Simulation summary

r2SCAN predicts that In2O3 (space group P63/mmc) has a lowest optical phonon at the zone centre (negative if imaginary) of 68.56 cm⁻¹.
r2SCAN gives RuIn3 (space group P42/mnm) (-1.2% biaxial strain in the (110) plane) a strain normal to the (110) plane of 0.848 %.
MACE-MPA-0 (machine-learned potential) predicts that Mg2Pb3S3Se2 (space group R-3m) ((10-10) in-plane biaxial strain of -2%) (remark: without LO-TO splitting) has a highest zone-center phonon of 290 cm-1.
rSCAN gives Sc2InN3 (space group P-3m1) (uniaxially strained by -0.5% along [0001]) a computed smallest direct gap of 2.501 eV.
r2SCAN gives Cu2NiSiO4 (space group P2/m) (uniaxially strained by +1.6% along [001]) a volume of 10 Å³/atom.
SOGGA11 gives Bi4As2Se3S (space group Cm) a volume of 25 Å³/atom.
AM05+SOC predicts that BaRhCl6 (space group R-3m) has a computed band gap of 0.0 eV.
r2SCAN predicts that Al3NP2 (space group P3m1) has a hole mass (harmonic mean over directions) of 0.397 m_e.